Calculated properties

reaction Ru(PhEt)(chd)* → Ru(cyclo[C(CH2CH2)CHCHCHCHCH])(chd)* + H* on Ru(10-15) precovered with 5.9 NH per nm², 1.69 nm² cell, PhEt: ethylbenzene, chd: 1,3-cyclohexadiene; optB88-vdW//rev-vdW-DF2 (remark: the same calculation in rev-vdW-DF2 missed its lab check on clean surfaces' barriers; the layer rearranges into a higher form than its reference, and a lower one may exist; the search may have missed a lower arrangement of the layer); transition-state energy referenced to the vapour-phase reactant: -1.84 eV; ΔETS relative to the clean surface (gas-phase reference for both): 2.94 eV
reaction IrCp(CO)2* → IrCp(CO)* + CO* on Ir(111) precovered with 5.6 CO per nm², 1.61 nm² surface supercell; optB88-vdW//rev-vdW-DF2 (remark: the same calculation in rev-vdW-DF2 missed its lab check on clean surfaces' barriers); transition-state energy referenced to the vapour-phase reactant: -2.23 eV
the reaction Ta(CH3)3Cl2* → Ta(CH3)3Cl* + Cl* on Al-terminated Al3Ta(110) precovered with 17.2 H per nm², 1.4 nm² cell; r2SCAN+rVV10//rev-vdW-DF2 (remark: the same calculation in rev-vdW-DF2 missed its lab check on clean surfaces' barriers; the barrier may be too high, as the path starts above the reactants' lowest state; the surface itself rearranges; the layer rearranges into a higher form than its reference, and a lower one may exist; the search may have missed a lower arrangement of the layer; may include a further rebuilding of the surface; any barrier to entering the layer is left out); transition-state energy referenced to the vapour-phase reactant: 0.09 eV
*BH3 → *BH2 + *H on N(CH3)2*-precovered Mo(110), 2.7 N(CH3)2* nm⁻², 1.12 nm² surface supercell; r2SCAN+rVV10//rev-vdW-DF2 (remark: the same calculation in rev-vdW-DF2 missed its lab check on clean surfaces' barriers; any barrier to entering the layer is left out); transition-state energy referenced to the vapour-phase reactant: -2.98 eV
the reaction Rh(C2H4)2(Cp)* → Rh(cyclo[CCHCHCHCH])(C2H4)2* + H* on Rh(211) precovered with 7.9 O per nm², 1.78 nm² cell; rev-vdW-DF2 (remark: this method missed its lab check on clean surfaces' barriers; the barrier may be too high, as the path starts above the reactants' lowest state); transition-state energy referenced to the vapour-phase reactant: -0.02 eV
elementary step WBr5* → WBr4* + Br* on the Si termination of tetragonal WSi2(112) at 5.6 nm⁻² I precoverage, 1.24 nm² surface supercell; rev-vdW-DF2 (remark: this method missed its lab check on clean surfaces' barriers; the layer has a lower arrangement that the search missed; the surface itself rearranges; the layer rearranges into a higher form than its reference, and a lower one may exist; may include a further rebuilding of the surface; any barrier to entering the layer is left out); transition-state energy referenced to the vapour-phase reactant: -0.15 eV
dissociation of adsorbed SiI4 into adsorbed SiI3 and I on the Co/Si-terminated CoSi2(110) surface; RPBE//rev-vdW-DF2; transition-state energy referenced to the vapour-phase reactant: 0.22 eV
Al(CH3)2Cl* → Al(CH3)Cl* + CH3* on Al-terminated RuAl(100) with 6.5 CH3 nm⁻² preadsorbed, 1.07 nm² surface supercell; RPBE//rev-vdW-DF2 (remark: the saddle has no imaginary mode on a rigid slab; the layer rearranges into a higher form than its reference, and a lower one may exist); transition-state energy referenced to the vapour-phase reactant: 2.92 eV
SiF2I2* → SiFI2* + F* on the Si/Ti-terminated C54-TiSi2(131) surface (lattice parameters a < b < c); optB88-vdW//rev-vdW-DF2 (remark: the same calculation in rev-vdW-DF2 missed its lab check; it probably has a faster way to split; only an estimate, as no saddle converged; a reactant or product has no intact minimum); transition-state energy referenced to the vapour-phase reactant: -1.40 eV